* silicon carbide (space group P6_3mc), one As atom replacing one C atom at the (0001)-plane stacking fault SF(4,1), 4H polytype, Zhdanov notation read toward the Si face, charge state +1, relative to its bulk h site on the lower-energy side of the polar fault: HSE06 on r²SCAN geometries (VASP) (remark: not checked against measurements; uncertain by about 0.005 eV from the potential step across the fault) site energy at 0.3 Å from the fault center toward the anion face (cubic stacking) 0.103 eV, E_seg (cubic stacking, 2.2 Å from the fault midplane toward the cation face) 0.168 eV, site energy at 2.8 Å from the fault center toward the anion face (cubic stacking) -0.006 eV
* O-site N dopant in a-InGaZnO4 (270 K/ps quench), where the host O had bonds of 1.84, 2.05, 2.14 and 2.18 Å to Ga, Zn, In and Zn, respectively: r2SCAN (remark: a learned potential made the glass; not checked against measurements, and a related check on crystals missed; a single hole may be bound too weakly; one site in one model; the holes would rather be in the valence band) (0/+1) donor level below the conduction band 1.38 eV, (0/+1) donor level above the valence band -0.15 eV